Calculated properties

aqueous cleavage of the Hf-O bond of Hf(OH)<sub>3</sub>-OSi(OH)<sub>3</sub> (a cluster model of a silicate of Hf) by acid hydrolysis with H<sub>3</sub>O⁺, 3 additional explicit water molecules, 1 M etchant, hydrolysis
functional: LC-ωPBE-D3(BJ)/SMD//B3LYP-D4
remark: this method missed its lab check; the change with temperature is unreliable; the metal has fewer neighbors than in many solids, so may react far more easily than its film; the metal may hold too few waters; ωB97M-V's barriers on metals are below measured ones; forms with a further bridge, which can be much lower, were left out
log10 of the Eyring rate per bond in s⁻¹ (80 °C, 1 mol/L of etchant): 4.2
log10 of the Eyring rate per bond in s⁻¹ (160 °C, 1 mol/L of etchant): 5.5

aqueous cleavage of the Si-O bond of Si(CH<sub>2</sub>CH<sub>2</sub>CF<sub>3</sub>)(CH<sub>3</sub>)<sub>2</sub>-OSiH<sub>3</sub> (a cluster model of a silylated oxide or low-k film) by water (helped by H<sub>3</sub>PO<sub>4</sub>), 3 additional explicit water molecules, 1 M etchant, direct pathway without adduct formation
functional: PBE0-D3(BJ)/SMD//B3LYP-D4
remark: this method missed its lab check; the change with temperature is unreliable
log10 of the Eyring rate per bond in s⁻¹ (80 °C, 1 mol/L of etchant): -4.6
log10 of the Eyring rate per bond in s⁻¹ (160 °C, 1 mol/L of etchant): -3.4

wet-chemical oxidation of the Ge-Si bond of the SiGe model cluster Ge(SiH<sub>3</sub>)<sub>2</sub>(OH)-SiH<sub>3</sub> by AcOOH with HF in water, 3 additional explicit water molecules, 1 M preassociated etchant, single-step oxidation
functional: LC-ωPBE-D3(BJ)/SMD//B3LYP-D4
remark: this method missed its lab check; the change with temperature is unreliable; ωB97M-V's barriers for Ge and SiGe are far above those from measured etch rates
log10 of the Eyring rate per bond in s⁻¹ (80 °C, 1 mol/L of preassociated etchant): -1.8

the aqueous oxidation of the Ge-Ge bond of Ge(GeH3)3-GeH3 (a cluster model of germanium) by H2O2 with F⁻, 3 further explicit waters, etchant at 1 mol/L, its parts already together, one-step oxidation
functional: r2SCAN-D4/SMD//B3LYP-D4
remark: this method missed its lab check; the change with temperature is unreliable; ωB97M-V's barriers for Ge and SiGe are far above those from measured etch rates
log10 of the Eyring rate per bond in s⁻¹ (80 °C, 1 mol/L of preassociated etchant): -6.7

Si–N bond cleavage in the silicon nitride cluster model Si(NH<sub>2</sub>)<sub>3</sub>-NHSiH<sub>3</sub> by HF with H<sub>3</sub>PO<sub>4</sub> in aqueous solution, 1 M pre-complexed etchant, +3 explicit H2O, associative route
functional: r2SCAN-D4/SMD//B3LYP-D4
remark: this method missed its lab check; the change with temperature is unreliable; probably overstates the barrier, as another protonated group would leave first; a deeper minimum may come first, from which it would be higher; ωB97M-V's Si-N barriers are far below those from measured etch rates
log10 of the Eyring rate per bond in s⁻¹ (80 °C, 1 mol/L of preassociated etchant): 6.4
log10 of the Eyring rate per bond in s⁻¹ (160 °C, 1 mol/L of preassociated etchant): 7.6

water-induced Ge–Ge bond scission in the Ge(GeH<sub>3</sub>)(OH)<sub>2</sub>-GeH<sub>3</sub> cluster model of germanium in aqueous solution, microsolvated with 1 extra H2O, in neat H2O, adduct-free direct route
functional: LC-ωPBE-D3(BJ)/SMD//B3LYP-D4
remark: this method missed its lab check; the change with temperature is unreliable; ωB97M-V's barriers for Ge and SiGe are far above those from measured etch rates
log10 of the Eyring rate per bond in s⁻¹ (80 °C, in pure water): -13.4
log10 of the Eyring rate per bond in s⁻¹ (160 °C, in pure water): -9.8

the aqueous cleavage of the Ga-N bond of GaF2(H2O)-NHGa(OH)2(H2O) (a cluster model of GaN) by HF with H3O⁺, 3 further explicit waters, etchant at 1 mol/L, its parts already together, a path on which the metal first binds the new group
functional: PBE0-D3(BJ)/SMD//B3LYP-D4
remark: this method missed its lab check; the change with temperature is unreliable; the metal has fewer neighbors than in many solids, so may react far more easily than its film; the metal may hold too few waters; ωB97M-V's barriers on metals are below measured ones; forms with a further bridge, which can be much lower, were left out
log10 of the Eyring rate per bond in s⁻¹ (80 °C, 1 mol/L of preassociated etchant): 3.0

acid hydrolysis of the Sn–O bond in the SnO<sub>2</sub> cluster model Sn(OH)<sub>3</sub>-OSn(OH)<sub>3</sub> by aqueous H<sub>3</sub>O⁺, 6 additional explicit water molecules, 1 M etchant, hydrolysis
functional: r2SCAN-D4/SMD//B3LYP-D4
remark: this method missed its lab check; the change with temperature is unreliable; the metal has fewer neighbors than in many solids, so may react far more easily than its film; the metal may hold too few waters; ωB97M-V's barriers on metals are below measured ones; forms with a further bridge, which can be much lower, were left out
log10 of the Eyring rate per bond in s⁻¹ (80 °C, 1 mol/L of etchant): 5.3
log10 of the Eyring rate per bond in s⁻¹ (160 °C, 1 mol/L of etchant): 6.6

the aqueous cleavage of the Ge-Si bond of GeH(SiH3)(OH)-SiH3 (a cluster model of SiGe) by NH2O⁻, 3 further explicit waters, etchant at 1 mol/L, direct path with no adduct
functional: PBE0-D3(BJ)/SMD//B3LYP-D4
remark: this method missed its lab check; the change with temperature is unreliable; ωB97M-V's barriers for Ge and SiGe are far above those from measured etch rates
log10 of the Eyring rate per bond in s⁻¹ (80 °C, 1 mol/L of etchant): -1.7

Si–O bond cleavage by aqueous F⁻ in the low-k organosilicate cluster model Si(CH<sub>3</sub>)<sub>2</sub>(OH)-OSi(OH)<sub>3</sub>, microsolvated by 3 extra waters, 1 mol/L etchant, associative route
functional: r2SCAN-D4/SMD//B3LYP-D4
remark: this method missed its lab check; the change with temperature is unreliable
log10 of the Eyring rate per bond in s⁻¹ (80 °C, 1 mol/L of etchant): 1.3

the aqueous cleavage of the Sn-O bond of Sn(OH)-OSnOH (a cluster model of SnO) by HF2⁻, 3 further explicit waters, etchant at 1 mol/L, a path on which the metal first binds the new group
functional: ωB97M-V/C-PCM//B3LYP-D4
remark: this method missed its lab check; the change with temperature is unreliable; rough, as its top isn't a saddle; the metal has fewer neighbors than in many solids, so may react far more easily than its film; the metal may hold too few waters; ωB97M-V's barriers on metals are below measured ones; forms with a further bridge, which can be much lower, were left out
log10 of the Eyring rate per bond in s⁻¹ (80 °C, 1 mol/L of etchant): 7.5

aqueous Zn-Te scission with OH⁻ as the etching species (Zn(OH)(H<sub>2</sub>O)<sub>2</sub>-TeH cluster for ZnTe), 3 additional explicit water molecules, 1 M etchant, hydrolysis
functional: LC-ωPBE-D3(BJ)/SMD//B3LYP-D4
remark: this method missed its lab check; the change with temperature is unreliable; the metal has fewer neighbors than in many solids, so may react far more easily than its film; the metal may hold too few waters; ωB97M-V's barriers on metals are below measured ones
log10 of the Eyring rate per bond in s⁻¹ (80 °C, 1 mol/L of etchant): 6.6

aqueous-phase silicon–oxygen bond scission by H<sub>3</sub>PO<sub>4</sub> with H<sub>3</sub>O⁺ participation in silicon oxynitride modeled as the Si(NH<sub>2</sub>)<sub>2</sub>(OH)-OSiH<sub>3</sub> cluster, 1 M pre-complexed etchant, +3 explicit H2O, associative route
functional: PBE0-D3(BJ)/SMD//B3LYP-D4
remark: this method missed its lab check; the change with temperature is unreliable; probably overstates the barrier, as another protonated group would leave first
log10 of the Eyring rate per bond in s⁻¹ (80 °C, 1 mol/L of preassociated etchant): 4.8
log10 of the Eyring rate per bond in s⁻¹ (160 °C, 1 mol/L of preassociated etchant): 6.1

aqueous cleavage of the Si-O bond of SiH(SiH3)2-OH (a cluster model of silicon) by acid hydrolysis with H3O⁺, microsolvated by 3 extra waters, 1 mol/L etchant, associative route
functional: r2SCAN-D4/SMD//B3LYP-D4
remark: this method missed its lab check; the change with temperature is unreliable; probably too high, as the hydronium must stay beside the bond
log10 of the Eyring rate per bond in s⁻¹ (80 °C, 1 mol/L of etchant): 3.1
log10 of the Eyring rate per bond in s⁻¹ (160 °C, 1 mol/L of etchant): 3.3

aqueous-phase Si-O bond-breaking reaction between the HF<sub>2</sub>⁻ anion and Si(OH)<sub>3</sub>-OH, microsolvated by 2 extra waters, 1 mol/L etchant, associative route
functional: r2SCAN-D4/SMD//B3LYP-D4
remark: this method missed its lab check; the change with temperature is unreliable
log10 of the Eyring rate per bond in s⁻¹ (80 °C, 1 mol/L of etchant): 5.1

the aqueous cleavage of the Si-O bond of Si(OSiH3)3-OSiH3 (a cluster model of SiO2) by water (helped by NH3), 3 further explicit waters, etchant at 1 mol/L, associative path
functional: ωB97M-V/C-PCM//B3LYP-D4
remark: this method missed its lab check; the change with temperature is unreliable
log10 of the Eyring rate per bond in s⁻¹ (80 °C, 1 mol/L of etchant): -0.4

HF-mediated splitting of the Sc–O bond in the Sc(OH)<sub>2</sub>(H<sub>2</sub>O)-OSi(OH)<sub>3</sub> cluster model of scandium silicate in aqueous media, 3 added explicit waters, c(etchant) = 1 mol/L, via initial addition of the new group to the metal
functional: r2SCAN-D4/SMD//B3LYP-D4
remark: this method missed its lab check; the change with temperature is unreliable; the metal has fewer neighbors than in many solids, so may react far more easily than its film; the metal may hold too few waters; ωB97M-V's barriers on metals are below measured ones; forms with a further bridge, which can be much lower, were left out
log10 of the Eyring rate per bond in s⁻¹ (80 °C, 1 mol/L of etchant): 5.7

aqueous cleavage of the Si-O bond of Si-OH at a corner of the cage Si4O6, whose other corners bear H (a cluster model of SiO2) by OH⁻, microsolvated by 3 extra waters, 1 mol/L etchant, associative route
functional: ωB97M-V/C-PCM//B3LYP-D4
remark: this method missed its lab check; the change with temperature is unreliable
log10 of the Eyring rate per bond in s⁻¹ (80 °C, 1 mol/L of etchant): 2.8

oxidation of the Si-Si bond of Si(SiH<sub>3</sub>)<sub>2</sub>F-SiH<sub>3</sub> (Si cluster model) by peracetic acid(aq) with HF(aq), 3 extra explicit H2O, preassociated etchant at 1 mol/L, multistep oxidation
functional: PBE0-D3(BJ)/SMD//B3LYP-D4
remark: this method missed its lab check; the change with temperature is unreliable
log10 of the Eyring rate per bond in s⁻¹ (80 °C, 1 mol/L of preassociated etchant): 0.9

aqueous cleavage of the Si-O bond of Si(OH)2F-OH by HO2⁻ (keeping its O-O bond), microsolvated by 3 extra waters, 1 mol/L etchant, associative route
functional: DLPNO-CCSD(T)/CBS//B3LYP-D4 plus ωB97M-V/SMD solvation
remark: this method missed its lab check; the change with temperature is unreliable
log10 of the Eyring rate per bond in s⁻¹ (80 °C, 1 mol/L of etchant): 3.6

aqueous GaCl<sub>2</sub>(H<sub>2</sub>O)-NHGa(OH)<sub>2</sub>(H<sub>2</sub>O) + H<sub>3</sub>PO<sub>4</sub> reaction (Ga–N cleavage, GaN cluster model), 3 added explicit waters, c(etchant) = 1 mol/L, via initial addition of the new group to the metal
functional: ωB97M-V/C-PCM//B3LYP-D4
remark: this method missed its lab check; the change with temperature is unreliable; the metal has fewer neighbors than in many solids, so may react far more easily than its film; the metal may hold too few waters; ωB97M-V's barriers on metals are below measured ones; forms with a further bridge, which can be much lower, were left out
log10 of the Eyring rate per bond in s⁻¹ (80 °C, 1 mol/L of etchant): 5.5
log10 of the Eyring rate per bond in s⁻¹ (160 °C, 1 mol/L of etchant): 5.0

acid hydrolysis of the Ge–O bond in the GeO<sub>2</sub> cluster model Ge(OH)<sub>3</sub>-OGe(OH)<sub>3</sub> by aqueous H<sub>3</sub>O⁺, no further explicit waters, etchant at 1 mol/L, associative path
functional: LC-ωPBE-D3(BJ)/SMD//B3LYP-D4
remark: this method missed its lab check; the change with temperature is unreliable; with so few waters the barrier may be far off
log10 of the Eyring rate per bond in s⁻¹ (80 °C, 1 mol/L of etchant): 3.2
log10 of the Eyring rate per bond in s⁻¹ (160 °C, 1 mol/L of etchant): 5.0

Si–C bond cleavage by aqueous F⁻ in the low-k organosilicate cluster model Si(OH)<sub>3</sub>-CH<sub>3</sub>, microsolvated by 4 extra waters, 1 mol/L etchant, associative route
functional: r2SCAN-D4/SMD//B3LYP-D4
remark: this method missed its lab check; the change with temperature is unreliable
log10 of the Eyring rate per bond in s⁻¹ (80 °C, 1 mol/L of etchant): -10.1

Si-H bond oxidation by H<sub>2</sub>O<sub>2</sub> in aqueous solution (Si cluster model SiH(SiH<sub>3</sub>)<sub>2</sub>-H), 6 additional explicit water molecules, 1 M etchant, stepwise oxidation
functional: LC-ωPBE-D3(BJ)/SMD//B3LYP-D4
remark: this method missed its lab check; the change with temperature is unreliable
log10 of the Eyring rate per bond in s⁻¹ (80 °C, 1 mol/L of etchant): -13.5